First-principles data

With AM05+U, we obtain for CaPbTi₂O₆ (Pmm2, no. 25) (remark: doubtful: it relaxed to a cell whose proportions differ from the given one's by over 8%) a hole mass (harmonic mean over directions) of 1.010 m_e.
Calculations on TaReS₃Se (P3m1, no. 156) with PBE+rVV10L yield a net moment of 0.05 μB per atom.
Calculations on LiZrNbAg (Pmm2, no. 25) (+2% biaxial (100) strain at constant perpendicular cell length) with WC yield a theoretical band gap of 0.00 eV.
With PET-OMat-S (machine-learned potential), we obtain for VWO₅ (Pmm2, no. 25) a bulk modulus of 157 GPa.
Calculations on WRuN₂ (P6₃/mmc, no. 194) with PET-MAD-S 1.6 (machine-learned potential) yield an elastic constant C44 of 93.56 GPa.
With PBE+U, we obtain for Li3Co3MnO8 (R-3m) a net moment of 0.20 μB per atom.
With DFT (LDA), we obtain for CrFeAs₂ (P-3m1, no. 164) (remark: doubtful: the run may have ended in a false, metastable or unconverged electronic or spin state) a net moment of 0.00 μB per atom.
With r2SCAN+rVV10, we obtain for SrCaZr₂O₆ (Cmmm, no. 65) (remark: doubtful: it includes the strain energy of another functional's geometry) an energy relative to the P4/mmm structure of -70.11 meV/atom.
Calculations on Co₂ZrSnH₆ (Amm2, no. 38) (+0.8% biaxial strain parallel to (001)) with DFT-PBEsol yield a volume of 8.5 Å³ per atom.
Calculations on Hf₂ZrGeO₈ (Amm2, no. 38) with TPSS yield a mean electron mass of 0.70 electron masses.
With DFT-PBEsol, we obtain for Cd₃S₂Se (P31m, no. 157) a lattice constant a of 7.253 Å, a lattice constant c of 6.825 Å, a density of 5.131 g/cm³ and a mean distance to the nearest neighbour of 2.541 Å.
With PBE+D3(BJ), we obtain for AgBiCl₄ (C2/m, no. 12) a density of 4.615 g/cm³, a mean distance to the nearest neighbour of 2.724 Å, a lattice constant a of 11.77 Å, a lattice constant b of 4.036 Å, a lattice constant c of 7.041 Å and a β of the conventional cell of 99.40 °.
With HSEsol, we obtain for a 2D sheet of Hf₂ZrS₆ an ionization potential of 6.93 eV.
Calculations on Ba2CaWO6 (I4/m) (-1.2% biaxial strain in the (110) plane) with PET-OMAD-S (machine-learned potential) yield an energy relative to the unstrained cell of 3.442 meV/atom and a mean in-plane stress, positive in tension of -3.234 GPa.
With GW (G0W0@PBEsol), we obtain for NaBeAs (P6₃/mmc, no. 194) a theoretical band gap of 2.03 eV.
Calculations on InB₄As₅ (R3m, no. 160) with SevenNet-l3i5 (machine-learned potential) (remark: doubtful: it relaxed to a cell whose proportions differ from the given one's by over 8%) yield a lowest optical phonon at the zone centre (negative if imaginary) of 39.10 cm⁻¹.
With MS2, we obtain for Pb₂SnI₆ (P3m1, no. 156) (+4.5% biaxial strain parallel to (0001)) a mean electron mass of 0.46 electron masses.
With DFT (LDA), we obtain for Rb₄Ca₃CdCl₁₂ (Im-3m, no. 229) (uniaxial strain ∥ [001]: -0.75%) an energy relative to the unstrained cell of 0.450 meV/atom and a uniaxial stress, positive in tension of -0.552 GPa.
With DFT-PBEsol, we obtain for Ge₅Sn (P2/m, no. 10) (+1.2% biaxial strain parallel to (001)) a volume of 25.2 Å³ per atom.
With rev-vdW-DF2, we obtain for Ge2InSbSe5 (R3m) a theoretical band gap of 0.00 eV.
With DFT-PBE, we obtain for HfMoN₂ (P-6m2, no. 187) a density of states within about 0.2 eV of the Fermi level of 0.452 states/eV per atom and a mean Fermi velocity of 4.400 10⁵ m/s.
Calculations on a 2D sheet of WMoS₄ with DFT-PBEsol yield an ionization potential of 5.82 eV.
Calculations on HfSiC2 (P3m1) with WC yield a theoretical band gap of 0.71 eV.
With DFT (LDA), we obtain for YIn₂AlO₆ (R3, no. 146) (remark: doubtful: it includes the strain energy of another functional's geometry) an energy of formation of -2.77 eV per atom.